DFT results

crystal, symmetry, case, method, remark, result
LaIr2B2C, I4/mmm, "(100) surface, 7.7 Å film", vdW-DF-cx, doubtful: it includes the strain energy of another functional's geometry, surface energy per unit area 2.5 J m-2
Ca3SrO4, "Pm-3m, cubic", "Sc at the Sr position (Sc_Sr), on 1 of 4 sublattice sites", DD-RSH-CAM, -, calculated energy separation between the highest filled and lowest empty states 0.000 eV
Ca3In3Sn2, Cmcm, -, PET-OMat-S (machine-learned potential), without LO-TO splitting, top zone-centre optical mode 162 cm⁻¹
Hf3BSe3, "P2_1/m, monoclinic", "neutral Se vacancy defect (Vac_Se) (5-fold site), cell size N_atoms = 28", PBEsol, -, electronic DOS in a window of about ±0.4 eV centered on the Fermi energy 0.329 states/eV per atom
Pd5La3Si, "C2/m, monoclinic", "Pt at the Pd position (Pt_Pd) (12-fold site), on 1 of 20 sublattice sites", r2SCAN+SOC, -, electronic DOS in a window of about ±0.4 eV centered on the Fermi energy 0.484 states/eV per atom
Hf3Se4Te2, "C2/m, monoclinic", "nanosheet, layer count 1", HSE06+D3, -, calculated Eg (direct) 0.892 eV
ZnSn3O4, "Amm2, orthorhombic", "Cd at the Zn position (Cd_Zn) (site 1 of 2), on 1 of 4 sublattice sites", r2SCAN+D3(BJ), -, unit-cell parameter a 3.818 angstrom; cell parameter along the b axis 7.530 angstrom; unit-cell edge length c 18.84 angstrom; average bond length at the dopant site (4 nearest neighbors) 2.273 angstrom; ΔV_atom/V_atom -1.012 %
V2Mo2STe7, "P3m1, trigonal", "Fe at the vanadium position (Fe_V) (6-fold site), on 1 of 6 sublattice sites", PET-OMat-S (machine-learned potential), doubtful: it includes the strain energy of another functional's geometry, substitutional energy 0.6 eV